Simulation summary

When a Ga atom (bonded to 5 O; 3.90 Å from the defect) at interstitial H (charge -1; as H on metal; nearest metals Ga at 1.6 Å, Ga at 2.3 Å, Ga at 2.5 Å, Ga at 2.7 Å and Ga at 3.0 Å) in amorphous In-Ga-Zn-O (In:Ga:Zn = 2:3:1) is calculated with r2SCAN meta-GGA (remark: not checked against measurements; a learned potential made the glass; usually not the lowest form at this charge; without the cell's charged background, about 0.2 eV higher per unit of positive charge; with the core hole its sign may differ), the initial-state Ga 1s binding-energy shift (relative to its element's mean in the defect-free film) is 0.13 eV and the initial-state Ga 1s binding-energy shift (relative to the same atom without the defect) is -0.01 eV. When a Ga atom (bonded to 4 O; 3.10 Å from the defect) at an O vacancy holding one H (charge -1; as H on metal; the missing O was bonded to 1 Ga and 3 Zn; nearest metals Zn at 1.8 Å, Zn at 1.9 Å, Zn at 1.9 Å, Ga at 2.3 Å and Zn at 3.2 Å) in amorphous Ga-Zn oxide (Ga:Zn = 1:2) is calculated with r2SCAN meta-GGA (remark: not checked against measurements; a learned potential made the glass; metals trap two of the electrons, and in HSE06 such forms are almost never as stable as charge +1; without the cell's charged background, about 0.2 eV higher per unit of positive charge; with the core hole its sign may differ), the initial-state Ga 1s binding-energy shift (relative to its element's mean in the defect-free film) is -0.05 eV and the initial-state Ga 1s binding-energy shift (relative to the same atom without the defect) is -0.08 eV. When a Ga atom (neighbours O at 1.83, 1.86, 2.08 and 2.11 Å; H at 1.54 Å; nearest metal In at 3.20 Å; 1.54 Å from the defect) at an O vacancy holding two H (charge 0; as two H on metals; the missing O was bonded to 1 In and 2 Ga; nearest metals Ga at 1.9 Å, Ga at 2.0 Å, In at 2.5 Å, In at 3.1 Å and In at 3.3 Å) in amorphous oxide of In and Ga in the atomic ratio 2:1 is calculated with r2SCAN meta-GGA (remark: not checked against measurements; a learned potential made the glass; with the core hole its sign may differ), the initial-state Ga 1s binding-energy shift (relative to its element's mean in the defect-free film) is -0.24 eV and the initial-state Ga 1s binding-energy shift (relative to the same atom without the defect) is -0.37 eV. We ran r2SCAN meta-GGA on a Ga atom (bonded to 4 O; 3.53 Å from the defect) at interstitial H (charge -1; as H on metal; nearest metals Ga at 1.6 Å, Ga at 3.3 Å, Ga at 3.4 Å, Ga at 3.5 Å and Ga at 3.5 Å) in amorphous oxide of Ga and Zn in the atomic ratio 2:1 (remark: not checked against measurements; a learned potential made the glass; usually not the lowest form at this charge; without the cell's charged background, about 0.2 eV higher per unit of positive charge; with the core hole its sign may differ) and found that its initial-state Ga 1s binding-energy shift (relative to its element's mean in the defect-free film) is 0.00 eV and its initial-state Ga 1s binding-energy shift (relative to the same atom without the defect) is -0.16 eV. When a Ga atom (bonded to 5 O; 3.08 Å from the defect) at interstitial H (charge -1; as H on metal; nearest metals Zn at 1.7 Å, Ga at 1.7 Å, Zn at 2.8 Å, Ga at 3.1 Å and Ga at 3.1 Å) in amorphous oxide of Ga and Zn in the atomic ratio 5:1 is calculated with r2SCAN meta-GGA (remark: not checked against measurements; a learned potential made the glass; usually not the lowest form at this charge; without the cell's charged background, about 0.2 eV higher per unit of positive charge; with the core hole its sign may differ), the initial-state Ga 1s binding-energy shift (relative to its element's mean in the defect-free film) is 0.02 eV and the initial-state Ga 1s binding-energy shift (relative to the same atom without the defect) is -0.06 eV. We ran r2SCAN meta-GGA on a Ga atom (bonded to 4 O; 3.27 Å from the defect) at an O vacancy holding one H (charge +1; as H on metal; the missing O was bonded to 1 Ga and 3 Zn; nearest metals Zn at 1.6 Å, Ga at 2.3 Å, Zn at 2.5 Å, Ga at 3.0 Å and Zn at 3.2 Å) in amorphous In-Ga-Zn-O (In:Ga:Zn = 1:3:6) (remark: not checked against measurements; a learned potential made the glass; without the cell's charged background, about 0.2 eV higher per unit of positive charge; with the core hole its sign may differ) and found that its initial-state Ga 1s binding-energy shift (relative to its element's mean in the defect-free film) is -0.01 eV and its initial-state Ga 1s binding-energy shift (relative to the same atom without the defect) is -0.06 eV. We ran r2SCAN meta-GGA on a Ga atom (with a share of the trapped electrons; neighbours O at 1.83, 1.90 and 1.96 Å; nearest metal Ga at 2.41 Å; 2.01 Å from the defect) at an O vacancy (charge 0; the missing O was bonded to 3 Ga; nearest metals Ga at 1.6 Å, Ga at 2.0 Å, Ga at 2.1 Å, In at 3.3 Å and Ga at 3.4 Å) in amorphous oxide of In and Ga in the atomic ratio 1:2 (remark: not checked against measurements; a learned potential made the glass; includes a lasting rearrangement of the glass; with the core hole its sign may differ) and found that its initial-state Ga 1s binding-energy shift (relative to its element's mean in the defect-free film) is -0.29 eV and its initial-state Ga 1s binding-energy shift (relative to the same atom without the defect) is -0.01 eV. We ran r2SCAN meta-GGA on a Ga atom (bonded to 4 O; 2.80 Å from the defect) at an O vacancy (charge +2; the missing O was bonded to 1 In, 1 Ga and 1 Zn; nearest metals Zn at 2.7 Å, Zn at 2.7 Å, Ga at 2.8 Å, In at 3.1 Å and Ga at 3.6 Å) in amorphous In-Ga-Zn oxide (In:Ga:Zn = 2:1:2) (remark: not checked against measurements; a learned potential made the glass; includes a lasting rearrangement of the glass; without the cell's charged background, about 0.2 eV higher per unit of positive charge; with the core hole its sign may differ) and found that its initial-state Ga 1s binding-energy shift (relative to its element's mean in the defect-free film) is 0.27 eV and its initial-state Ga 1s binding-energy shift (relative to the same atom without the defect) is 0.16 eV. When a Ga atom (bonded to 4 O; 3.66 Å from the defect) at an O vacancy with one H 3.9 Å away (charge -1; as H on metal; the missing O was bonded to 1 Ga and 3 Zn; the metals nearest to the vacant site are Ga at 1.6 Å, Zn at 1.6 Å, Ga at 2.0 Å, Ga at 3.2 Å and Ga at 3.3 Å) in amorphous In-Ga-Zn oxide (In:Ga:Zn = 1:3:2) is calculated with r2SCAN meta-GGA (remark: not checked against measurements; a learned potential made the glass; it may ionize in a larger cell; metals trap two of the electrons, and in HSE06 such forms are almost never as stable as charge +1; without the cell's charged background, about 0.2 eV higher per unit of positive charge; with the core hole its sign may differ), the initial-state Ga 1s binding-energy shift (relative to its element's mean in the defect-free film) is 0.33 eV and the initial-state Ga 1s binding-energy shift (relative to the same atom without the defect) is 0.10 eV. When a Ga atom (bonded to 4 O; 2.43 Å from the defect) at interstitial H (charge +1; as a hydroxyl; nearest metals In at 2.4 Å, In at 2.4 Å, Ga at 2.4 Å, Zn at 2.6 Å and Zn at 3.2 Å) in amorphous In-Ga-Zn-O (In:Ga:Zn = 3:1:2) is calculated with r2SCAN meta-GGA (remark: not checked against measurements; a learned potential made the glass; without the cell's charged background, about 0.2 eV higher per unit of positive charge; with the core hole its sign may differ), the initial-state Ga 1s binding-energy shift (relative to its element's mean in the defect-free film) is 0.10 eV and the initial-state Ga 1s binding-energy shift (relative to the same atom without the defect) is 0.11 eV. We ran r2SCAN meta-GGA on a Ga atom (bonded to 4 O; 3.03 Å from the defect) at interstitial H (charge -1; as H on metal; nearest metals Ga at 1.6 Å, In at 2.3 Å, Ga at 3.0 Å, In at 3.1 Å and Ga at 3.2 Å) in amorphous oxide of In and Ga in the atomic ratio 1:5 (remark: not checked against measurements; a learned potential made the glass; usually not the lowest form at this charge; without the cell's charged background, about 0.2 eV higher per unit of positive charge; with the core hole its sign may differ) and found that its initial-state Ga 1s binding-energy shift (relative to its element's mean in the defect-free film) is 0.17 eV and its initial-state Ga 1s binding-energy shift (relative to the same atom without the defect) is -0.15 eV. We ran r2SCAN meta-GGA on a Ga atom (bonded to 5 O; 3.51 Å from the defect) at an O vacancy with one H 3.5 Å away (charge -1; as H on metal; the missing O was bonded to 1 In and 3 Zn; the metals nearest to the vacant site are In at 1.6 Å, In at 1.8 Å, Zn at 2.0 Å, Zn at 3.6 Å and In at 3.9 Å) in a-InGaZnO4 cooled at a rate of 270 × 10¹² K/s (remark: not checked against measurements; a learned potential made the glass; metals trap two of the electrons, and in HSE06 such forms are almost never as stable as charge +1; includes a lasting rearrangement of the glass; without the cell's charged background, about 0.2 eV higher per unit of positive charge; with the core hole its sign may differ) and found that its initial-state Ga 1s binding-energy shift (relative to its element's mean in the defect-free film) is -0.12 eV and its initial-state Ga 1s binding-energy shift (relative to the same atom without the defect) is 0.03 eV. When a Ga atom (bonded to 4 O; 2.62 Å from the defect) at interstitial H (charge -1; as a hydroxyl; nearest metals Zn at 2.4 Å, Zn at 2.5 Å, Ga at 2.6 Å, Ga at 2.7 Å and Zn at 2.7 Å) in amorphous oxide of Ga and Zn in the atomic ratio 1:1 is calculated with r2SCAN meta-GGA (remark: not checked against measurements; a learned potential made the glass; metals trap two of the electrons; includes a lasting rearrangement of the glass; without the cell's charged background, about 0.2 eV higher per unit of positive charge; with the core hole its sign may differ), the initial-state Ga 1s binding-energy shift (relative to its element's mean in the defect-free film) is -0.07 eV and the initial-state Ga 1s binding-energy shift (relative to the same atom without the defect) is 0.09 eV. We ran r2SCAN meta-GGA on a Ga atom (bonded to 4 O; 2.78 Å from the defect) at interstitial H (charge -1; as H on metal; nearest metals Zn at 1.7 Å, In at 1.8 Å, Ga at 2.8 Å, In at 3.3 Å and In at 3.4 Å) in amorphous In-Ga-Zn oxide (In:Ga:Zn = 4:1:1) (remark: not checked against measurements; a learned potential made the glass; usually not the lowest form at this charge; without the cell's charged background, about 0.2 eV higher per unit of positive charge; with the core hole its sign may differ) and found that its initial-state Ga 1s binding-energy shift (relative to its element's mean in the defect-free film) is -0.35 eV and its initial-state Ga 1s binding-energy shift (relative to the same atom without the defect) is 0.00 eV. When a Ga atom (bonded to 4 O; 3.56 Å from the defect) at interstitial H (charge +1; as a hydroxyl; nearest metals Ga at 2.3 Å, Ga at 2.4 Å, Ga at 2.7 Å, Ga at 2.7 Å and Ga at 3.0 Å) in amorphous Ga2O3 is calculated with r2SCAN meta-GGA (remark: not checked against measurements; a learned potential made the glass; without the cell's charged background, about 0.2 eV higher per unit of positive charge; with the core hole its sign may differ), the initial-state Ga 1s binding-energy shift (relative to its element's mean in the defect-free film) is 0.10 eV and the initial-state Ga 1s binding-energy shift (relative to the same atom without the defect) is 0.17 eV. When a Ga atom (bonded to 5 O; 3.84 Å from the defect) at interstitial H (charge -1; as H on metal; nearest metals In at 1.8 Å, Ga at 2.0 Å, Zn at 2.0 Å, Ga at 2.8 Å and Ga at 3.1 Å) in amorphous In-Ga-Zn-O (In:Ga:Zn = 3:2:1) is calculated with r2SCAN meta-GGA (remark: not checked against measurements; a learned potential made the glass; usually not the lowest form at this charge; without the cell's charged background, about 0.2 eV higher per unit of positive charge; with the core hole its sign may differ), the initial-state Ga 1s binding-energy shift (relative to its element's mean in the defect-free film) is 0.07 eV and the initial-state Ga 1s binding-energy shift (relative to the same atom without the defect) is 0.08 eV. We ran r2SCAN meta-GGA on a Ga atom (bonded to 4 O; 3.67 Å from the defect) at interstitial H (charge +1; as a hydroxyl; nearest metals Ga at 2.3 Å, Ga at 2.5 Å, In at 2.7 Å, In at 2.8 Å and Ga at 3.3 Å) in amorphous oxide of In and Ga in the atomic ratio 1:1 (remark: not checked against measurements; a learned potential made the glass; includes a lasting rearrangement of the glass; without the cell's charged background, about 0.2 eV higher per unit of positive charge; with the core hole its sign may differ) and found that its initial-state Ga 1s binding-energy shift (relative to its element's mean in the defect-free film) is -0.24 eV and its initial-state Ga 1s binding-energy shift (relative to the same atom without the defect) is -0.09 eV. When a Ga atom (neighbours O at 1.86, 1.90 and 1.93 Å; H at 1.54 Å; nearest metal Ga at 3.21 Å; 1.54 Å from the defect) at interstitial H (charge -1; as H on metal; nearest metals Ga at 1.5 Å, Ga at 2.6 Å, Ga at 2.8 Å, Ga at 3.4 Å and Zn at 3.4 Å) in amorphous In-Ga-Zn-O (In:Ga:Zn = 1:2:1) is calculated with r2SCAN meta-GGA (remark: not checked against measurements; a learned potential made the glass; usually not the lowest form at this charge; includes a lasting rearrangement of the glass; without the cell's charged background, about 0.2 eV higher per unit of positive charge; with the core hole its sign may differ), the initial-state Ga 1s binding-energy shift (relative to its element's mean in the defect-free film) is 0.00 eV and the initial-state Ga 1s binding-energy shift (relative to the same atom without the defect) is -0.22 eV. We ran r2SCAN meta-GGA on a Ga atom (bonded to 5 O; 3.05 Å from the defect) at interstitial H (charge -1; as a hydroxyl; nearest metals Zn at 2.3 Å, In at 2.5 Å, Zn at 2.5 Å, In at 2.7 Å and In at 3.0 Å) in amorphous In-Ga-Zn oxide (In:Ga:Zn = 3:1:1) (remark: not checked against measurements; a learned potential made the glass; metals trap two of the electrons, and in HSE06 such forms are almost never as stable as charge +1; without the cell's charged background, about 0.2 eV higher per unit of positive charge; with the core hole its sign may differ) and found that its initial-state Ga 1s binding-energy shift (relative to its element's mean in the defect-free film) is -0.07 eV and its initial-state Ga 1s binding-energy shift (relative to the same atom without the defect) is -0.10 eV. When a Ga atom (bonded to 4 O; 2.84 Å from the defect) at interstitial H (charge -1; as H on metal; nearest metals Ga at 1.6 Å, In at 2.6 Å, Ga at 2.7 Å, Zn at 2.7 Å and Ga at 2.8 Å) in amorphous In-Ga-Zn oxide (In:Ga:Zn = 2:1:1) is calculated with r2SCAN meta-GGA (remark: not checked against measurements; a learned potential made the glass; usually not the lowest form at this charge; without the cell's charged background, about 0.2 eV higher per unit of positive charge; with the core hole its sign may differ), the initial-state Ga 1s binding-energy shift (relative to its element's mean in the defect-free film) is 0.07 eV and the initial-state Ga 1s binding-energy shift (relative to the same atom without the defect) is -0.06 eV. When a Ga atom (with a share of the trapped electrons; neighbours O at 1.91, 1.98 and 2.02 Å; nearest metal Ga at 2.65 Å; 1.55 Å from the defect) at an O vacancy holding one H (charge -1; as H on metal; the missing O was bonded to 2 Ga and 1 Zn; nearest metals Ga at 1.5 Å, Ga at 1.5 Å, Zn at 2.1 Å, Zn at 3.5 Å and Zn at 3.6 Å) in amorphous In-Ga-Zn-O (In:Ga:Zn = 1:4:1) is calculated with r2SCAN meta-GGA (remark: not checked against measurements; a learned potential made the glass; metals trap two of the electrons, and in HSE06 such forms are almost never as stable as charge +1; without the cell's charged background, about 0.2 eV higher per unit of positive charge; with the core hole its sign may differ), the initial-state Ga 1s binding-energy shift (relative to its element's mean in the defect-free film) is -0.07 eV and the initial-state Ga 1s binding-energy shift (relative to the same atom without the defect) is -0.18 eV.